| Crystal | Symmetry | Theory | Result |
|---|---|---|---|
| Ti2LiN3 | P-3m1, No. 164 | r2SCAN+D4 | density 4.21 g/cm³ |
| ThAcP2 | R-3m, No. 166 | r2SCAN | density 7.73 g/cm³; energy above competing phases 3 meV/atom; cohesive energy 5.80 eV/atom; states at Fermi level 0.38 per eV per atom |
| Cu3PSe4 (copper selenophosphate) | Pmn21, No. 31 | r2SCAN+rVV10 | density 5.55 g/cm³; energy above competing phases -25 meV/atom; cohesive energy 3.54 eV/atom |
| PbAu2Sb | Pmc21, No. 26 | PBEsol | density 13.28 g/cm³; states at Fermi level 0.40 per eV per atom |
| KBa2VO5 | I4/mcm | r2SCAN+rVV10 | density 4.76 g/cm³; cohesive energy 5.57 eV/atom |
| NbScN2 | P63/mmc, No. 194 | r2SCAN | density 6.38 g/cm³; energy above competing phases -110 meV/atom; cohesive energy 6.87 eV/atom |
| FeTaSb | P63mc, No. 186 | r2SCAN | density 10.88 g/cm³; energy above competing phases 428 meV/atom; cohesive energy 4.82 eV/atom; states at Fermi level 0.27 per eV per atom |
| Ni2Na2KN2 | Immm, No. 71 | r2SCAN+rVV10 | density 3.14 g/cm³; energy above competing phases 45 meV/atom; cohesive energy 3.39 eV/atom; states at Fermi level 0.27 per eV per atom |